Simulation summary

crystal & system & theory & remark & result \\
\hline
H-passivated Si(100)-2×1 with each dimer atom bonded to one H & reaction Si-H* + MoOF4 → Si-F* + MoHOF3, 1.18 nm² cell & HSE06-D3(BJ)//r2SCAN+rVV10 & r2SCAN+rVV10 missed its lab check on barriers; an electron probably moves on adsorption & E$_{TS}$ − E$_{IS}$, with the adsorbed state as initial state (IS) 1.05 eV \\
hydroxylated α-cristobalite SiO$_2$(101) (single silanols, 4.9 OH/nm²) & reaction O-AlBr2* + H → O-AlBr* + HBr (ligand's removal by a hydrogen atom; following O-H* + AlBr3 → O-AlBr2* + HBr; the grafted Al is bonded to one O and one OH of the surface), 1.63 nm² cell & HSE06-D3(BJ)//r2SCAN+rVV10 & not checked against measurements & E(TS) − E(adsorbed reactants) 0.68 eV; TS energy relative to isolated reactants 0.67 eV; reverse barrier height measured from the adsorbed product state 0.09 eV; overall E$_a$ (max. rise from any state to a later state, incl. desorption) 0.96 eV \\